DFT results

With HSE06 hybrid DFT, we obtain for Sb(La) in A-type lanthanum oxide (charge -1, spin 1/2, about Cs symmetry, nucleus: O with 3 La at 2.28 to 2.33 Å, 3.02 Å from the atom with the most spin) (remark: this charge is never the stable one) a ¹⁷O A-tensor eigenvalue of smallest magnitude of -12.7 MHz, a ¹⁷O principal hyperfine coupling constant (middle by magnitude) of -12.8 MHz, a largest-magnitude principal value of the ¹⁷O hyperfine tensor of -20.8 MHz and a core-polarization contribution to the ¹⁷O isotropic hyperfine coupling constant of 1.99 MHz.
With HSE06 hybrid DFT, we obtain for the (Y(Al) + Y(Al)) complex in alpha-alumina (charge +2, spin 1, about C1 symmetry, nucleus: O with 2 Al at 1.86 to 1.95 Å and 2 Y at 2.13 to 2.25 Å, 6.0 Å from the atom with the most spin) a ¹⁷O A-tensor eigenvalue of smallest magnitude of -4.29 MHz, a ¹⁷O principal hyperfine coupling constant (middle by magnitude) of -4.63 MHz, a largest-magnitude principal value of the ¹⁷O hyperfine tensor of -75.9 MHz and a core-polarization contribution to the ¹⁷O isotropic hyperfine coupling constant of 19.9 MHz.